Relaxed structures from a DFT study of Mg substituting for Si at the coincidence interface of Si-terminated CoSi2(111) with two sheets of graphene

They can include metastable forms and reference structures, such as a clean host or a free molecule. Learned potentials proposed many of the starting structures, and made any amorphous part.

A periodic cell (C84Co36MgSi71), relaxed in r2SCAN+rVV10 with the first 69 atoms held:
192
Lattice="5.6295 9.7506 0 -11.259 0 0 0 0 20.6422" pbc="T T T"
C -9.938 0.454 15.361
C -2.432 0.453 15.366
C -4.844 0.918 15.366
C -1.091 0.918 15.361
C -7.257 1.382 15.364
C -3.504 1.382 15.369
C -9.669 1.847 15.358
C -5.916 1.847 15.364
C -8.33 2.31 15.364
C -0.823 2.311 15.358
C -3.235 2.775 15.366
C 0.517 2.775 15.361
C -5.648 3.239 15.358
C -1.894 3.239 15.364
C -8.061 3.704 15.366
C -4.308 3.704 15.361
C -6.72 4.168 15.361
C 0.786 4.169 15.366
C -1.627 4.632 15.364
C 2.126 4.632 15.369
C -4.04 5.097 15.358
C -0.287 5.098 15.364
C -6.452 5.561 15.358
C -2.7 5.56 15.364
C -5.112 6.025 15.361
C 2.394 6.025 15.366
C -0.019 6.489 15.358
C 3.735 6.489 15.364
C -2.432 6.954 15.366
C 1.321 6.954 15.361
C -4.844 7.419 15.366
C -1.091 7.419 15.361
C -3.504 7.883 15.369
C 4.002 7.883 15.364
C -5.916 8.348 15.364
C 1.59 8.347 15.358
C -0.823 8.812 15.358
C 2.929 8.811 15.364
C -3.236 9.276 15.366
C 0.517 9.275 15.361
C -1.895 9.74 15.364
C 5.611 9.74 15.358
Si -9.134 0.296 18.769
Si -5.378 0.299 18.769
Si -1.629 0.3 18.769
Si -3.504 3.547 18.769
Si 0.252 3.55 18.769
Si -7.258 3.551 18.769
Si -5.378 6.8 18.769
Si -1.629 6.801 18.769
Si 2.125 6.797 18.769
Co -9.133 2.464 19.424
Co -5.382 2.466 19.424
Co -1.626 2.467 19.424
Co -7.255 5.717 19.424
Co -3.503 5.714 19.424
Co 0.248 5.716 19.424
Co -5.382 8.966 19.424
Co -1.626 8.968 19.424
Co 2.126 8.964 19.424
Si -7.257 1.382 20.189
Si -3.504 1.382 20.186
Si 0.249 1.382 20.189
Si -5.38 4.632 20.189
Si -1.627 4.632 20.189
Si 2.126 4.632 20.186
Si -3.504 7.883 20.186
Si 0.249 7.883 20.189
Si 4.002 7.883 20.189
Si -9.133 2.463 1.066
Si -5.383 2.464 1.066
Si -1.627 2.464 1.064
Si -7.257 5.714 1.068
Si -3.504 5.715 1.067
Si 0.248 5.715 1.066
Si -5.38 8.963 1.067
Si -1.628 8.964 1.069
Si 2.123 8.962 1.067
Co -3.506 1.38 1.833
Co 0.251 1.38 1.835
Co -5.379 4.63 1.847
Co -1.627 4.633 1.836
Co 2.125 4.63 1.843
Co 4.002 7.882 1.848
Co -7.257 1.378 1.852
Co -3.502 7.882 1.851
Co 0.247 7.882 1.853
Si -9.136 0.298 2.592
Si -5.378 0.298 2.59
Si -1.627 0.304 2.57
Si -7.258 3.544 2.58
Si -3.497 3.544 2.569
Si 0.245 3.545 2.569
Si -5.378 6.799 2.582
Si -1.628 6.794 2.591
Si 2.122 6.797 2.58
Si -3.534 1.359 4.137
Si 0.254 1.36 4.14
Si -5.434 4.642 4.14
Si -1.64 4.638 4.14
Si 2.151 4.642 4.137
Si 3.99 7.822 4.14
Si -7.27 1.37 4.156
Si -3.517 7.868 4.155
Si 0.237 7.869 4.157
Co -1.64 0.186 4.857
Co -9.134 0.278 4.899
Co -5.404 0.28 4.897
Co -7.271 3.537 4.892
Co -3.601 3.586 4.857
Co 0.321 3.584 4.859
Co -5.393 6.785 4.894
Co -1.639 6.8 4.899
Co 2.114 6.785 4.892
Si -9.143 2.444 5.671
Si -5.395 2.446 5.67
Mg -1.641 2.451 5.724
Si -7.269 5.702 5.675
Si -3.509 5.71 5.671
Si 0.232 5.709 5.671
Si -5.383 8.955 5.672
Si -1.638 8.953 5.68
Si 2.105 8.955 5.67
Si -9.141 0.28 7.201
Si -5.401 0.281 7.199
Si -1.641 0.261 7.226
Si -7.272 3.531 7.196
Si -3.536 3.545 7.226
Si 0.253 3.545 7.226
Si -5.393 6.784 7.197
Si -1.641 6.79 7.201
Si 2.111 6.785 7.196
Co -9.14 2.442 7.957
Co -5.403 2.443 7.956
Co -7.271 5.699 7.958
Co -3.516 5.71 7.957
Co 0.234 5.711 7.957
Co -5.384 8.945 7.958
Co -1.641 8.95 7.97
Co 2.101 8.946 7.955
Co -1.641 2.45 8.161
Si -7.271 1.365 8.621
Si -3.535 1.356 8.623
Si 0.251 1.356 8.625
Si -5.394 4.616 8.597
Si -1.641 4.636 8.633
Si 2.111 4.616 8.597
Si -3.516 7.868 8.613
Si 0.234 7.868 8.614
Si 3.987 7.868 8.603
C -6.21 0.443 12.01
C -2.457 0.444 12.014
C -8.623 0.908 12.011
C -4.87 0.908 12.012
C -7.282 1.372 12.005
C 0.224 1.372 12.02
C -9.695 1.837 12.017
C -2.189 1.837 12.018
C -4.602 2.301 12.015
C -0.849 2.301 12.021
C -7.014 2.766 12.009
C -3.262 2.765 12.017
C -5.674 3.229 12.015
C 1.833 3.229 12.013
C -8.086 3.694 12.01
C -0.58 3.693 12.016
C -2.994 4.158 12.016
C 0.76 4.158 12.013
C -5.406 4.623 12.017
C -1.653 4.622 12.012
C -7.818 5.087 12.011
C -4.065 5.087 12.018
C -6.479 5.551 12.014
C 1.027 5.551 12.014
C -1.384 6.016 12.013
C 2.368 6.016 12.011
C -3.797 6.479 12.015
C -0.044 6.479 12.017
C -6.21 6.943 12.009
C -2.457 6.944 12.014
C -4.87 7.408 12.012
C 2.636 7.408 12.009
C 0.224 7.873 12.017
C 3.977 7.873 12.005
C -2.189 8.338 12.015
C 1.565 8.337 12.016
C -4.602 8.801 12.014
C -0.849 8.801 12.017
C -3.262 9.266 12.013
C 4.245 9.266 12.011
C 1.833 9.729 12.014
C 5.585 9.729 12.017

A periodic cell (C84Co36MgSi71), relaxed in r2SCAN+rVV10 with the first 69 atoms held:
192
Lattice="5.6295 9.7506 0 -11.259 0 0 0 0 20.6422" pbc="T T T"
C -9.938 0.454 15.361
C -2.432 0.453 15.366
C -4.844 0.918 15.366
C -1.091 0.918 15.361
C -7.257 1.382 15.364
C -3.504 1.382 15.369
C -9.669 1.847 15.358
C -5.916 1.847 15.364
C -8.33 2.31 15.364
C -0.823 2.311 15.358
C -3.235 2.775 15.366
C 0.517 2.775 15.361
C -5.648 3.239 15.358
C -1.894 3.239 15.364
C -8.061 3.704 15.366
C -4.308 3.704 15.361
C -6.72 4.168 15.361
C 0.786 4.169 15.366
C -1.627 4.632 15.364
C 2.126 4.632 15.369
C -4.04 5.097 15.358
C -0.287 5.098 15.364
C -6.452 5.561 15.358
C -2.7 5.56 15.364
C -5.112 6.025 15.361
C 2.394 6.025 15.366
C -0.019 6.489 15.358
C 3.735 6.489 15.364
C -2.432 6.954 15.366
C 1.321 6.954 15.361
C -4.844 7.419 15.366
C -1.091 7.419 15.361
C -3.504 7.883 15.369
C 4.002 7.883 15.364
C -5.916 8.348 15.364
C 1.59 8.347 15.358
C -0.823 8.812 15.358
C 2.929 8.811 15.364
C -3.236 9.276 15.366
C 0.517 9.275 15.361
C -1.895 9.74 15.364
C 5.611 9.74 15.358
Si -9.134 0.296 18.769
Si -5.378 0.299 18.769
Si -1.629 0.3 18.769
Si -3.504 3.547 18.769
Si 0.252 3.55 18.769
Si -7.258 3.551 18.769
Si -5.378 6.8 18.769
Si -1.629 6.801 18.769
Si 2.125 6.797 18.769
Co -9.133 2.464 19.424
Co -5.382 2.466 19.424
Co -1.626 2.467 19.424
Co -7.255 5.717 19.424
Co -3.503 5.714 19.424
Co 0.248 5.716 19.424
Co -5.382 8.966 19.424
Co -1.626 8.968 19.424
Co 2.126 8.964 19.424
Si -7.257 1.382 20.189
Si -3.504 1.382 20.186
Si 0.249 1.382 20.189
Si -5.38 4.632 20.189
Si -1.627 4.632 20.189
Si 2.126 4.632 20.186
Si -3.504 7.883 20.186
Si 0.249 7.883 20.189
Si 4.002 7.883 20.189
Si -9.134 2.463 1.066
Si -5.383 2.459 1.063
Si -1.628 2.464 1.067
Si -7.262 5.716 1.063
Si -3.502 5.717 1.063
Si 0.25 5.719 1.068
Si -5.382 8.963 1.068
Si -1.625 8.961 1.07
Si 2.121 8.958 1.069
Co -7.258 1.378 1.848
Co -3.505 1.374 1.839
Co 0.248 1.38 1.848
Co -5.382 4.631 1.825
Co -1.623 4.634 1.839
Co 2.122 4.631 1.846
Co -3.503 7.882 1.846
Co 3.999 7.881 1.849
Co 0.249 7.88 1.855
Si -3.505 3.547 2.548
Si -9.136 0.297 2.583
Si -5.381 0.295 2.588
Si -1.627 0.297 2.583
Si -7.257 3.548 2.565
Si 0.247 3.545 2.58
Si -5.381 6.795 2.566
Si -1.628 6.797 2.588
Si 2.124 6.797 2.592
Si -7.267 1.366 4.146
Si -3.513 1.36 4.137
Si 0.24 1.368 4.145
Si -5.391 4.621 4.114
Si -1.63 4.624 4.135
Si 2.109 4.62 4.146
Si -3.512 7.872 4.144
Si 3.988 7.875 4.148
Si 0.241 7.868 4.161
Co -3.509 3.533 4.832
Co -9.14 0.284 4.891
Co -5.391 0.293 4.9
Co -1.639 0.286 4.892
Co -7.269 3.54 4.859
Co 0.236 3.538 4.89
Co -5.395 6.786 4.86
Co -1.646 6.782 4.899
Co 2.129 6.778 4.906
Si -9.138 2.458 5.647
Si -5.391 2.472 5.631
Si -1.641 2.454 5.647
Si -3.53 5.694 5.633
Si -5.39 8.946 5.649
Si -7.251 5.694 5.651
Si 0.241 5.707 5.656
Si 2.113 8.949 5.658
Si -1.632 8.95 5.665
Si -3.504 3.528 7.084
Si -9.14 0.283 7.194
Si -5.393 0.331 7.201
Si -1.642 0.288 7.192
Si -7.284 3.514 7.15
Si 0.232 3.535 7.19
Si -5.382 6.808 7.151
Si -1.681 6.761 7.2
Si 2.168 6.754 7.211
Co -9.156 2.446 7.933
Co -5.39 2.538 7.924
Co -1.642 2.452 7.943
Co -7.176 5.649 7.931
Co -3.591 5.654 7.926
Co 0.239 5.712 7.935
Co -1.632 8.946 7.949
Co 2.105 8.944 7.936
Co -5.392 8.962 7.934
Si -7.248 1.372 8.567
Si -3.537 1.351 8.569
Si 0.233 1.369 8.591
Si -1.637 4.644 8.574
Si 2.11 4.625 8.554
Si -3.507 7.847 8.561
Si 0.234 7.869 8.561
Si 3.981 7.87 8.561
Mg -4.042 3.825 9.78
C -6.2 0.444 12.025
C -2.445 0.444 12.034
C -8.614 0.91 12.017
C -4.861 0.904 12.037
C -7.274 1.373 12.017
C 0.235 1.374 12.031
C -9.684 1.839 12.024
C -2.173 1.835 12.05
C -0.837 2.303 12.044
C -7.009 2.766 12.019
C -5.669 3.229 12.04
C 1.842 3.231 12.018
C -8.078 3.696 12.011
C -0.567 3.696 12.038
C 0.771 4.161 12.023
C -5.401 4.627 12.03
C -1.635 4.628 12.044
C -7.811 5.09 12.003
C -4.056 5.095 12.046
C -6.474 5.557 12.006
C 1.037 5.554 12.018
C -1.372 6.02 12.033
C 2.377 6.019 12.006
C -3.786 6.49 12.03
C -0.033 6.483 12.027
C -6.201 6.948 12.006
C -2.446 6.949 12.03
C -4.861 7.413 12.017
C 2.646 7.411 12.009
C 0.234 7.876 12.025
C 3.986 7.876 12.005
C -2.179 8.341 12.023
C 1.574 8.339 12.023
C -4.592 8.805 12.018
C -0.839 8.803 12.026
C -3.252 9.268 12.018
C 4.256 9.268 12.02
C 1.843 9.73 12.032
C 5.595 9.733 12.024
C -4.594 2.298 12.054
C -3.248 2.762 12.063
C -2.978 4.162 12.06

A periodic cell (C84Co36MgSi71), relaxed in r2SCAN+rVV10 with the first 69 atoms held:
192
Lattice="5.6295 9.7506 0 -11.259 0 0 0 0 20.6422" pbc="T T T"
C -9.938 0.454 15.361
C -2.432 0.453 15.366
C -4.844 0.918 15.366
C -1.091 0.918 15.361
C -7.257 1.382 15.364
C -3.504 1.382 15.369
C -9.669 1.847 15.358
C -5.916 1.847 15.364
C -8.33 2.31 15.364
C -0.823 2.311 15.358
C -3.235 2.775 15.366
C 0.517 2.775 15.361
C -5.648 3.239 15.358
C -1.894 3.239 15.364
C -8.061 3.704 15.366
C -4.308 3.704 15.361
C -6.72 4.168 15.361
C 0.786 4.169 15.366
C -1.627 4.632 15.364
C 2.126 4.632 15.369
C -4.04 5.097 15.358
C -0.287 5.098 15.364
C -6.452 5.561 15.358
C -2.7 5.56 15.364
C -5.112 6.025 15.361
C 2.394 6.025 15.366
C -0.019 6.489 15.358
C 3.735 6.489 15.364
C -2.432 6.954 15.366
C 1.321 6.954 15.361
C -4.844 7.419 15.366
C -1.091 7.419 15.361
C -3.504 7.883 15.369
C 4.002 7.883 15.364
C -5.916 8.348 15.364
C 1.59 8.347 15.358
C -0.823 8.812 15.358
C 2.929 8.811 15.364
C -3.236 9.276 15.366
C 0.517 9.275 15.361
C -1.895 9.74 15.364
C 5.611 9.74 15.358
Si -9.134 0.296 18.769
Si -5.378 0.299 18.769
Si -1.629 0.3 18.769
Si -3.504 3.547 18.769
Si 0.252 3.55 18.769
Si -7.258 3.551 18.769
Si -5.378 6.8 18.769
Si -1.629 6.801 18.769
Si 2.125 6.797 18.769
Co -9.133 2.464 19.424
Co -5.382 2.466 19.424
Co -1.626 2.467 19.424
Co -7.255 5.717 19.424
Co -3.503 5.714 19.424
Co 0.248 5.716 19.424
Co -5.382 8.966 19.424
Co -1.626 8.968 19.424
Co 2.126 8.964 19.424
Si -7.257 1.382 20.189
Si -3.504 1.382 20.186
Si 0.249 1.382 20.189
Si -5.38 4.632 20.189
Si -1.627 4.632 20.189
Si 2.126 4.632 20.186
Si -3.504 7.883 20.186
Si 0.249 7.883 20.189
Si 4.002 7.883 20.189
Si -9.134 2.466 1.067
Si -5.375 2.465 1.068
Si -1.634 2.465 1.068
Si -7.257 5.716 1.066
Si -3.504 5.71 1.062
Si 0.248 5.716 1.067
Si -5.387 8.965 1.063
Si -1.623 8.966 1.063
Si 2.125 8.969 1.07
Co -7.251 1.385 1.838
Co 0.243 1.384 1.839
Co -5.381 4.629 1.847
Co -1.628 4.629 1.848
Co 2.125 4.633 1.846
Co -3.504 7.881 1.822
Co 0.25 7.883 1.846
Co 4 7.882 1.847
Co -3.504 1.383 1.852
Si -9.133 0.298 2.543
Si -5.38 0.299 2.586
Si -1.629 0.299 2.586
Si -7.26 3.55 2.581
Si -3.505 3.548 2.592
Si 0.251 3.549 2.583
Si -5.379 6.799 2.565
Si -1.63 6.8 2.566
Si 2.124 6.797 2.582
Si -7.258 1.382 4.134
Si 0.231 1.381 4.135
Si -5.393 4.62 4.147
Si -1.634 4.62 4.148
Si 2.116 4.626 4.142
Si -3.512 7.874 4.111
Si 0.242 7.877 4.144
Si 3.989 7.876 4.145
Si -3.513 1.379 4.159
Co -9.143 0.298 4.824
Co -5.396 0.289 4.896
Co -1.631 0.288 4.897
Co -7.267 3.54 4.89
Co 0.24 3.54 4.892
Co -3.513 3.558 4.905
Co -5.387 6.789 4.859
Co -1.64 6.789 4.86
Co 2.115 6.797 4.891
Si -9.142 2.455 5.646
Si -7.26 5.713 5.647
Si 0.233 5.713 5.649
Si -5.374 8.95 5.627
Si -1.651 8.951 5.627
Si -5.384 2.459 5.656
Si -1.642 2.458 5.657
Si -3.513 5.728 5.651
Si 2.116 8.965 5.662
Si -9.142 0.302 7.069
Si -5.416 6.79 7.149
Si -1.612 6.79 7.15
Si -5.428 0.27 7.197
Si -1.598 0.268 7.198
Si -7.27 3.536 7.19
Si 0.242 3.536 7.191
Si -3.513 3.605 7.21
Si 2.117 6.796 7.194
Co -9.143 2.45 7.944
Co -5.378 2.457 7.934
Co -1.649 2.455 7.935
Co -7.276 5.701 7.933
Co 0.248 5.701 7.934
Co -3.514 5.815 7.932
Co -5.316 8.919 7.918
Co -1.71 8.921 7.918
Co 2.116 8.967 7.947
Si -7.235 1.368 8.572
Si -3.514 1.373 8.561
Si 0.209 1.368 8.569
Si -5.387 4.618 8.556
Si -1.642 4.617 8.562
Si 2.115 4.617 8.589
Si 0.226 7.893 8.559
Si 4.005 7.893 8.565
Mg -3.515 9.493 9.729
C -2.489 0.411 12.035
C -4.899 0.876 12.034
C -2.22 1.804 12.034
C -4.632 2.269 12.028
C -0.882 2.269 12.048
C -7.043 2.735 12.042
C -3.292 2.732 12.022
C -5.703 3.197 12.032
C 1.801 3.2 12.049
C -8.117 3.662 12.037
C -0.611 3.66 12.03
C -3.023 4.124 12.015
C 0.728 4.126 12.033
C -5.436 4.589 12.023
C -1.683 4.588 12.015
C -7.849 5.054 12.025
C -4.096 5.052 12.016
C -6.51 5.517 12.024
C 0.997 5.519 12.024
C -1.413 5.981 12.02
C 2.337 5.983 12.021
C -3.827 6.444 12.022
C -0.074 6.447 12.027
C -6.242 6.908 12.025
C -2.485 6.907 12.028
C -4.903 7.369 12.034
C 2.605 7.375 12.021
C 0.196 7.839 12.035
C 3.945 7.839 12.025
C 1.535 8.305 12.031
C 4.211 9.233 12.043
C 1.802 9.697 12.031
C -6.238 0.412 12.051
C -8.652 0.883 12.076
C -7.307 1.343 12.058
C 0.189 1.342 12.074
C -9.729 1.809 12.075
C -2.212 8.299 12.053
C -4.64 8.765 12.063
C -0.874 8.769 12.052
C -3.29 9.231 12.079
C 5.548 9.699 12.071

A periodic cell (C84Co36MgSi71), relaxed in r2SCAN+rVV10 with the first 69 atoms held:
192
Lattice="5.6295 9.7506 0 -11.259 0 0 0 0 20.6422" pbc="T T T"
C -9.938 0.454 15.361
C -2.432 0.453 15.366
C -4.844 0.918 15.366
C -1.091 0.918 15.361
C -7.257 1.382 15.364
C -3.504 1.382 15.369
C -9.669 1.847 15.358
C -5.916 1.847 15.364
C -8.33 2.31 15.364
C -0.823 2.311 15.358
C -3.235 2.775 15.366
C 0.517 2.775 15.361
C -5.648 3.239 15.358
C -1.894 3.239 15.364
C -8.061 3.704 15.366
C -4.308 3.704 15.361
C -6.72 4.168 15.361
C 0.786 4.169 15.366
C -1.627 4.632 15.364
C 2.126 4.632 15.369
C -4.04 5.097 15.358
C -0.287 5.098 15.364
C -6.452 5.561 15.358
C -2.7 5.56 15.364
C -5.112 6.025 15.361
C 2.394 6.025 15.366
C -0.019 6.489 15.358
C 3.735 6.489 15.364
C -2.432 6.954 15.366
C 1.321 6.954 15.361
C -4.844 7.419 15.366
C -1.091 7.419 15.361
C -3.504 7.883 15.369
C 4.002 7.883 15.364
C -5.916 8.348 15.364
C 1.59 8.347 15.358
C -0.823 8.812 15.358
C 2.929 8.811 15.364
C -3.236 9.276 15.366
C 0.517 9.275 15.361
C -1.895 9.74 15.364
C 5.611 9.74 15.358
Si -9.134 0.296 18.769
Si -5.378 0.299 18.769
Si -1.629 0.3 18.769
Si -3.504 3.547 18.769
Si 0.252 3.55 18.769
Si -7.258 3.551 18.769
Si -5.378 6.8 18.769
Si -1.629 6.801 18.769
Si 2.125 6.797 18.769
Co -9.133 2.464 19.424
Co -5.382 2.466 19.424
Co -1.626 2.467 19.424
Co -7.255 5.717 19.424
Co -3.503 5.714 19.424
Co 0.248 5.716 19.424
Co -5.382 8.966 19.424
Co -1.626 8.968 19.424
Co 2.126 8.964 19.424
Si -7.257 1.382 20.189
Si -3.504 1.382 20.186
Si 0.249 1.382 20.189
Si -5.38 4.632 20.189
Si -1.627 4.632 20.189
Si 2.126 4.632 20.186
Si -3.504 7.883 20.186
Si 0.249 7.883 20.189
Si 4.002 7.883 20.189
Si -9.134 2.462 1.067
Si -5.377 2.46 1.07
Si -1.63 2.458 1.068
Si -7.257 5.713 1.066
Si -3.506 5.709 1.062
Si 0.25 5.713 1.067
Si -5.386 8.965 1.062
Si -1.625 8.968 1.063
Si 2.128 8.968 1.067
Co -7.255 1.381 1.847
Co 0.247 1.38 1.847
Co -5.38 4.628 1.847
Co -1.628 4.623 1.84
Co 2.126 4.629 1.846
Co -3.506 7.881 1.822
Co 0.254 7.884 1.837
Co 4 7.88 1.847
Co -3.502 1.378 1.852
Si -1.628 6.798 2.543
Si -9.134 0.294 2.565
Si -5.379 0.296 2.586
Si -1.628 0.296 2.591
Si -7.258 3.547 2.583
Si -3.504 3.544 2.586
Si 0.252 3.547 2.583
Si -5.379 6.797 2.564
Si 2.124 6.794 2.58
Si -7.262 1.371 4.144
Si 0.238 1.373 4.147
Si -5.388 4.614 4.145
Si -1.634 4.607 4.136
Si 2.119 4.616 4.143
Si -3.513 7.87 4.111
Si 0.25 7.872 4.133
Si 3.988 7.868 4.147
Si -3.508 1.365 4.158
Co -1.63 6.781 4.824
Co -9.145 0.284 4.859
Co -5.395 0.281 4.895
Co -1.621 0.276 4.904
Co -7.261 3.532 4.891
Co -3.511 3.54 4.897
Co 0.24 3.535 4.892
Co -5.39 6.789 4.858
Co 2.115 6.785 4.889
Si -9.141 2.443 5.649
Si -7.259 5.706 5.647
Si -3.512 5.719 5.627
Si 0.238 5.703 5.645
Si -5.371 8.942 5.649
Si -1.65 8.943 5.627
Si -5.383 2.448 5.663
Si -1.637 2.445 5.657
Si 2.121 8.956 5.653
Si -9.13 0.306 7.149
Si -5.404 6.762 7.149
Si -1.627 6.777 7.068
Si -1.58 0.249 7.208
Si -5.428 0.262 7.196
Si -7.261 3.53 7.195
Si 0.237 3.538 7.191
Si -3.512 3.577 7.197
Si 2.112 6.782 7.189
Co -5.381 2.445 7.948
Co -1.643 2.437 7.934
Co -9.144 2.46 7.934
Co -7.276 5.694 7.933
Co 0.233 5.703 7.944
Co -3.509 5.781 7.917
Co -5.296 8.896 7.93
Co -1.705 8.905 7.917
Co 2.122 8.961 7.931
Si -7.256 1.346 8.566
Si -3.515 1.365 8.56
Si 0.232 1.366 8.556
Si -5.368 4.619 8.56
Si -1.657 4.59 8.572
Si 2.11 4.619 8.589
Si 0.251 7.896 8.564
Si 3.989 7.874 8.559
Mg -2.102 7.055 9.731
C -2.455 0.448 12.02
C -6.206 0.45 12.041
C -8.623 0.915 12.023
C -4.867 0.913 12.034
C -7.281 1.377 12.024
C 0.225 1.376 12.02
C -9.694 1.842 12.021
C -2.186 1.84 12.026
C -4.6 2.305 12.029
C -0.847 2.304 12.029
C -7.012 2.77 12.02
C -3.259 2.767 12.033
C -5.673 3.232 12.03
C 1.834 3.234 12.023
C -8.085 3.698 12.02
C -0.577 3.695 12.039
C -2.992 4.159 12.049
C 0.762 4.162 12.035
C -5.406 4.624 12.034
C -7.816 5.091 12.023
C -4.066 5.086 12.05
C -6.477 5.554 12.026
C 1.033 5.554 12.048
C 2.372 6.02 12.032
C -6.211 6.946 12.018
C -4.873 7.412 12.027
C 2.638 7.412 12.029
C 3.977 7.877 12.013
C 1.569 8.342 12.047
C -4.603 8.806 12.02
C -3.264 9.275 12.033
C 4.246 9.27 12.012
C 1.835 9.734 12.033
C 5.585 9.734 12.013
C -1.65 4.619 12.055
C -1.377 6.014 12.075
C -3.804 6.48 12.051
C -0.036 6.484 12.075
C -2.458 6.947 12.078
C 0.23 7.879 12.074
C -2.186 8.35 12.062
C -0.842 8.81 12.07

A slab (C84Co36MgSi71), relaxed in r2SCAN+rVV10 with the first 69 atoms held:
192
Lattice="5.6295 9.7506 0 -11.259 0 0 0 0 30.24" pbc="T T F"
C -9.938 0.454 9.83
C -2.432 0.453 9.834
C -4.844 0.918 9.834
C -1.091 0.918 9.83
C -7.257 1.382 9.833
C -3.504 1.382 9.837
C -9.669 1.847 9.827
C -5.916 1.847 9.832
C -8.33 2.31 9.832
C -0.823 2.311 9.827
C -3.235 2.775 9.834
C 0.517 2.775 9.83
C -5.648 3.239 9.827
C -1.894 3.239 9.832
C -8.061 3.704 9.834
C -4.308 3.704 9.83
C -6.72 4.168 9.83
C 0.786 4.169 9.834
C -1.627 4.632 9.833
C 2.126 4.632 9.837
C -4.04 5.097 9.827
C -0.287 5.098 9.832
C -6.452 5.561 9.827
C -2.7 5.56 9.832
C -5.112 6.025 9.83
C 2.394 6.025 9.834
C -0.019 6.489 9.827
C 3.735 6.489 9.832
C -2.432 6.954 9.834
C 1.321 6.954 9.83
C -4.844 7.419 9.834
C -1.091 7.419 9.83
C -3.504 7.883 9.837
C 4.002 7.883 9.833
C -5.916 8.348 9.832
C 1.59 8.347 9.827
C -0.823 8.812 9.827
C 2.929 8.811 9.832
C -3.236 9.276 9.834
C 0.517 9.275 9.83
C -1.895 9.74 9.832
C 5.611 9.74 9.827
Si -9.134 0.296 13.237
Si -5.378 0.299 13.237
Si -1.629 0.3 13.237
Si -3.504 3.547 13.237
Si 0.252 3.55 13.237
Si -7.258 3.551 13.237
Si -5.378 6.8 13.237
Si -1.629 6.801 13.237
Si 2.125 6.797 13.237
Co -9.133 2.464 13.892
Co -5.382 2.466 13.892
Co -1.626 2.467 13.892
Co -7.255 5.717 13.892
Co -3.503 5.714 13.892
Co 0.248 5.716 13.892
Co -5.382 8.966 13.892
Co -1.626 8.968 13.892
Co 2.126 8.964 13.892
Si -7.257 1.382 14.658
Si -3.504 1.382 14.655
Si 0.249 1.382 14.657
Si -5.38 4.632 14.657
Si -1.627 4.632 14.658
Si 2.126 4.632 14.655
Si -3.504 7.883 14.655
Si 0.249 7.883 14.657
Si 4.002 7.883 14.658
C -3.877 0.004 6.459
C -0.124 0.004 6.458
C -6.289 0.468 6.459
C -2.536 0.468 6.459
C -8.702 0.933 6.459
C -4.949 0.933 6.459
C -7.362 1.397 6.459
C 0.145 1.397 6.458
C -9.774 1.861 6.459
C -2.268 1.861 6.459
C -4.681 2.326 6.458
C -0.928 2.326 6.459
C -7.093 2.79 6.459
C -3.341 2.79 6.459
C -5.753 3.254 6.459
C 1.753 3.254 6.459
C -8.166 3.719 6.459
C -0.66 3.719 6.459
C -3.072 4.183 6.459
C 0.681 4.183 6.459
C -5.485 4.647 6.458
C -1.732 4.647 6.459
C -7.898 5.112 6.459
C -4.145 5.111 6.459
C -6.557 5.576 6.459
C 0.949 5.576 6.459
C -1.464 6.04 6.459
C 2.289 6.04 6.459
C -3.876 6.504 6.459
C -0.124 6.504 6.459
C -6.289 6.969 6.459
C -2.536 6.969 6.459
C -4.949 7.433 6.459
C 2.557 7.433 6.459
C 0.145 7.897 6.459
C 3.898 7.897 6.459
C -2.268 8.362 6.459
C 1.485 8.362 6.459
C -4.681 8.826 6.458
C -0.928 8.826 6.459
C -3.341 9.29 6.459
C 4.166 9.29 6.459
Si -9.133 2.464 16.177
Si -5.381 2.462 16.174
Si -1.628 2.465 16.178
Si -7.26 5.716 16.175
Si -3.501 5.716 16.175
Si 0.249 5.719 16.179
Si -5.381 8.964 16.178
Si -1.623 8.963 16.179
Si 2.122 8.963 16.179
Co -5.379 4.632 16.942
Co -7.256 1.379 16.956
Co -3.504 1.379 16.955
Co 0.249 1.382 16.959
Co -1.625 4.634 16.956
Co 2.124 4.633 16.954
Co -3.5 7.884 16.954
Co 0.25 7.882 16.965
Co 4 7.883 16.957
Si -9.134 0.299 17.688
Si -5.38 0.297 17.698
Si -1.626 0.299 17.689
Si -7.255 3.549 17.672
Si -3.504 3.549 17.672
Si 0.249 3.547 17.687
Si -5.379 6.798 17.672
Si -1.627 6.798 17.697
Si 2.126 6.798 17.698
Si -5.389 4.624 19.235
Si -7.263 1.367 19.257
Si -3.515 1.368 19.257
Si 0.239 1.372 19.259
Si -1.634 4.628 19.256
Si 2.112 4.628 19.255
Si -3.507 7.874 19.255
Si 0.24 7.873 19.268
Si 3.987 7.874 19.257
Co -9.138 0.287 19.994
Co -5.389 0.292 20.011
Co -1.641 0.287 19.995
Co -7.268 3.539 19.963
Co -3.511 3.539 19.965
Co 0.239 3.546 19.993
Co -5.389 6.793 19.964
Co -1.639 6.789 20.01
Co 2.119 6.788 20.011
Si -5.389 2.474 20.741
Si -7.25 5.699 20.741
Si -3.526 5.699 20.742
Si -9.138 2.461 20.755
Si -1.641 2.46 20.757
Si 0.241 5.71 20.776
Si -5.388 8.952 20.757
Si -1.633 8.956 20.777
Si 2.115 8.956 20.777
Si -9.139 0.287 22.298
Si -5.391 0.301 22.314
Si -1.642 0.286 22.299
Si -7.283 3.53 22.272
Si -3.5 3.531 22.273
Si 0.238 3.543 22.297
Si -5.39 6.806 22.273
Si -1.648 6.783 22.313
Si 2.127 6.782 22.314
Co -9.162 2.446 23.035
Co -1.621 2.445 23.036
Co -5.392 2.473 23.01
Co -7.25 5.696 23.01
Co -3.529 5.697 23.012
Co -5.39 8.975 23.036
Co 0.239 5.707 23.061
Co -1.637 8.955 23.062
Co 2.114 8.954 23.063
Si -7.262 1.389 23.695
Si -3.523 1.388 23.696
Si 0.238 1.371 23.711
Si -1.656 4.62 23.694
Si 2.134 4.62 23.694
Si -3.525 7.857 23.695
Si 0.238 7.872 23.714
Si 4.003 7.858 23.696
Mg -5.388 4.622 24.397
